- Br–Hf pair (neutral atoms, isolated), lowest state found, head-on (180° c.m. scattering), c.m. energies: scalar-relativistic CCSD(T) (remark: not checked against measurements; lacks spin-orbit coupling, which matters here; less sure, as one determinant describes the pair poorly) distance of closest approach at 1 eV 1.868 Å, distance of closest approach at 3 eV 1.804 Å
- Rh–Xe pair (neutral atoms, isolated), lowest state found, head-on (180° c.m. scattering), c.m. energies: scalar-relativistic LDA (remark: not checked against measurements) distance of closest approach at 1 eV 2.017 Å, distance of closest approach at 3 eV 1.906 Å, distance of closest approach at 10 eV 1.713 Å, distance of closest approach at 30 eV 1.488 Å, distance of closest approach at 100 eV 1.222 Å, distance of closest approach at 300 eV 0.977 Å